Compound  Symmetry  System  Method  Result
ZrMo3C2N2  P-3m1  +3% (11-20) biaxial strain, out-of-plane dimension fixed  DFT-LDA  D(E) averaged from about 0.2 eV below to about 0.2 eV above EF 0.400 states/eV per atom
Cs2BaTiS4  P-3m1  -  GGA-PBEsol  D(E) averaged from about 0.2 eV below to about 0.2 eV above EF 0.887 states/eV per atom; spin polarisation in the vicinity of the Fermi level 45.90 %; largest atomic spin magnetic moment 0.553 μB
Ga4N3Sb  P3m1  -  r2SCAN+rVV10  D(E) averaged from about 0.2 eV below to about 0.2 eV above EF 0.126 states/eV per atom
HfWCN  P3m1  -  GGA-PBEsol  D(E) averaged from about 0.2 eV below to about 0.2 eV above EF 0.364 states/eV per atom; average vF 3.669 10⁵ m/s
cubic strontium molybdenum trioxide  -  -  GGA-PBE  D(E) averaged from about 0.2 eV below to about 0.2 eV above EF 0.379 states/eV per atom
CoAl3  P4/mmm  uniaxially strained by -1.2% along [100]  RPBE  D(E) averaged from about 0.2 eV below to about 0.2 eV above EF 0.451 states/eV per atom; average vF 5.760 10⁵ m/s; total energy per atom referenced to zero strain 1.003 meV per atom; uniaxial stress (tension positive) -2.183 GPa
zirconium(IV) selenide (ZrSe2)  -  two-dimensional structure, constrained to the VSe2 lattice  PBE+rVV10L  D(E) averaged from about 0.2 eV below to about 0.2 eV above EF 0.374 states/eV per atom
hcp Au  P63/mmc  -  SCAN  D(E) averaged from about 0.2 eV below to about 0.2 eV above EF 0.285 states/eV per atom; average vF 13.57 10⁵ m/s